When the aqueous Si(OSiH<sub>3</sub>)(OH)<sub>2</sub>-OSiH<sub>3</sub> + H<sub>3</sub>PO<sub>4</sub> reaction (Si–O cleavage, SiO<sub>2</sub> cluster model) (extra explicit waters: 3, etchant: 1 M, mechanism: associative, path: alternative to the lowest found) is calculated with ωB97M-V/C-PCM//B3LYP-D4 (remark: this method missed its lab check), the Gibbs energy barrier at 25 °C (largest rise from the reactants or any minimum reached first) is 88.5 kJ/mol.

We ran ωB97M-V/SMD//B3LYP-D4 on the aqueous cleavage of the Si-N bond of Si(OH)-NH at a corner of the cage Si4(NH)6, whose other corners bear H (a cluster model of silicon nitride) by HF with H3O⁺ (3 further explicit waters, etchant at 1 mol/L, its parts already together, direct path with no adduct) (remark: this method missed its lab check; ωB97M-V's Si-N barriers are far below those from measured etch rates) and found that its Gibbs energy barrier at 25 °C (largest rise from the reactants or any minimum reached first) is 11.5 kJ/mol and its log10 of the Eyring rate per bond in s⁻¹ (25 °C, 1 mol/L of preassociated etchant) is 10.8.

We ran ωB97M-V/SMD//B3LYP-D4 on the aqueous ZrF<sub>3</sub>-OZr(OH)<sub>3</sub> + H<sub>2</sub>O<sub>2</sub> reaction (Zr–O cleaved, etchant O–O bond preserved, ZrO<sub>2</sub> cluster model) (with 3 more explicit water molecules and 1 mol dm⁻³ etchant, entering group attaches to the metal first, not the most favourable route found) (remark: this method missed its lab check; the metal has fewer neighbors than in many solids, so may react far more easily than its film; the metal may hold too few waters; ωB97M-V's barriers on metals are below measured ones; forms with a further bridge, which can be much lower, were left out) and found that its Gibbs energy barrier at 25 °C (largest rise from the reactants or any minimum reached first) is 51.5 kJ/mol.

We ran ωB97M-V/SMD//B3LYP-D4 on the aqueous cleavage of the V-O bond of VO(OH)2-OVO(OH)2 (a cluster model of V2O5) by H3PO4 (3 further explicit waters, etchant at 1 mol/L, a path on which the metal first binds the new group) (remark: this method missed its lab check; the metal has fewer neighbors than in many solids, so may react far more easily than its film; the metal may hold too few waters; ωB97M-V's barriers on metals are below measured ones; forms with a further bridge, which can be much lower, were left out) and found that its Gibbs energy barrier at 25 °C (largest rise from the reactants or any minimum reached first) is 49.2 kJ/mol and its log10 of the Eyring rate per bond in s⁻¹ (25 °C, 1 mol/L of etchant) is 4.2.

We ran LC-ωPBE-D3(BJ)/SMD//B3LYP-D4 on H<sub>3</sub>PO<sub>4</sub>-induced Ge–O bond rupture in the germanium model cluster GeH(GeH<sub>3</sub>)<sub>2</sub>–OH in aqueous media (3 extra explicit H2O, [etchant] = 1 M, direct, adduct-free alternative to the lowest pathway found) (remark: this method missed its lab check; rough, as a constrained structure stands in for a saddle) and found that its Gibbs energy barrier at 25 °C (largest rise from the reactants or any minimum reached first) is 56.2 kJ/mol.

We ran LC-ωPBE-D3(BJ)/SMD//B3LYP-D4 on the aqueous oxidation of the Ga-P bond of Ga(OH)2(H2O)-PH2 (a cluster model of GaP) by Br2 (3 further explicit waters, etchant at 1 mol/L, multistep oxidation) (remark: this method missed its lab check; rough, as its top isn't a saddle; the metal has fewer neighbors than in many solids, so may react far more easily than its film; the metal may hold too few waters; ωB97M-V's barriers on metals are below measured ones) and found that its Gibbs energy barrier at 25 °C (largest rise from the reactants or any minimum reached first) is 14.2 kJ/mol and its log10 of the Eyring rate per bond in s⁻¹ (25 °C, 1 mol/L of etchant) is 10.3.

When HF-promoted aqueous Si–Cl hydrolysis in Si(SiH<sub>3</sub>)<sub>3</sub>–Cl (a model cluster for Si after halogen etching) (associative pathway, 3 additional explicit waters, etchant concentration 1 mol/L) is calculated with r²SCAN-D4/SMD//B3LYP-D4 (remark: this method missed its lab check; the vibrations don't confirm a saddle), the Gibbs energy barrier at 25 °C (largest rise from the reactants or any minimum reached first) is 39.5 kJ/mol and the log10 of the Eyring rate per bond in s⁻¹ (25 °C, 1 mol/L of etchant) is 5.9.

When the reaction of the SiO<sub>2</sub> model cluster Si(OH)<sub>2</sub>F-OSi(OH)<sub>3</sub> with OH⁻ and N(CH<sub>3</sub>)<sub>4</sub>⁺ in water that breaks the Si–O bond (3 additional explicit water molecules, 1 M preassociated etchant, associative pathway) is calculated with ωB97M-V/C-PCM//B3LYP-D4 (remark: this method missed its lab check), the Gibbs energy barrier at 25 °C (largest rise from the reactants or any minimum reached first) is 47.9 kJ/mol and the log10 of the Eyring rate per bond in s⁻¹ (25 °C, 1 mol/L of preassociated etchant) is 4.4.